DFT results

Compound, Symmetry, Method, Remark, Heat of formation [eV atom⁻¹]
In2ScAlN4, R3m, PET-OMat-S (machine-learned potential), -, -0.58
HfSn2GeO8, Cmm2, GGA-PBE, -, -2.09
PbMo3C2Ge2, Cmm2, r2SCAN meta-GGA, -, 0.67
TaTiSi4, Amm2, MS2, doubtful: it includes the strain energy of another functional's geometry, -0.28